Formula & Symmetry & Case & Method & Remark & Result \\
\hline
S$_2$Se$_2$VW & P3m1 & $\mathrm{S_{W}}$ (q = 0) (next to 6 Se), supercell size: 36 atoms & HSE06+D3(BJ) & - & net spin magnetization integrated over the cell 6.254 μ_B; largest on-site spin moment 1.163 μ_B \\
Ca$_2$Ge$_3$MgPt$_4$ & C222 & $\mathrm{Au_{Pt}}$ (site 2 of 3), 1 out of 12 & DFT-r2SCAN & doubtful: the cells may differ in a second way, such as a distortion that only some of them made, so their differences needn't come from the stated change & electronic DOS in a window of about ±0.4 eV centered on the Fermi energy 0.472 states/eV per atom \\
HfRhCoGa & F-43m & (110) surface, 4.3 Å film & DFT-PBEsol & - & surface energy σ 1.83 J m⁻² \\
PtS2 & Fd-3m & (001) surface, 12.5 Å film & HLE17 & - & conduction band minimum below the vacuum level 6.67 eV \\
Pt$_2$Ti(0 1 0) surface & Immm & d$_{slab}$ = 9.4 Å & MEAM (force field) & - & surface energy σ 2.99 J m⁻² \\
BaBi$_2$O$_4$ & R$\bar{3}$m & sheet, 1 ML & SevenNet-0+D3(BJ) (machine-learned potential) & - & formation energy -1.69 eV atom⁻¹ \\
Ba$_2$GaMg$_2$(0 0 1) surface & C2/c & d$_{slab}$ = 11.2 Å & DFT-HSE06 & - & electronic DOS in a window of about ±0.2 eV centered on the Fermi energy 0.555 states/eV per atom \\
Cd$_2$In$_2$SiSn$_3$Sr$_8$ & Fmm2 & - & PET-OMAD-S (machine-learned potential) & - & formation energy -0.51 eV atom⁻¹ \\
Al$_5$CuRh$_4$ & P4/mmm & - & DFT-PBEsol & - & bulk modulus K 193 GPa \\
TiFe3C & Pm-3m & neutral Ti-on-Fe antisite, 35-atom cell & DFT-r2SCAN & - & electronic DOS in a window of about ±0.4 eV centered on the Fermi energy 0.604 states/eV per atom \\
K4Sc2In2PO7 & Cm & close pair & DFT-HSE06 & - & cell length a 12.08 Å; b lattice parameter 13.42 Å; lattice parameter c 7.189 Å; shortest P–P distance 2.464 Å \\
CuDySb$_2$ & P4/nmm & $\mathrm{Cu_{Sb}}$ (q = 0) (8-fold site), pure-element reservoirs, 32-atom supercell & MACE-MPA-0 (machine-learned potential) & - & E$_{form}$ 0.72 eV \\